Simulation summary

formula, case, theory, newly formed Ge–F bond distance in the product state [Å], newly formed Ge–H bond distance in the product state [Å]
slab of Ge(110) whose top-layer atoms are each capped with one H, "etch step (*Ge)(*GeH)2GeF + HF(g) + HF(g) → (*GeH)2GeF2 + *GeH + HF(g) (HF breaking the Ge-Ge back bond, with a second HF as the proton's relay), in-plane cell area of 1.36 nm²", r2SCAN+rVV10, 1.75, 1.54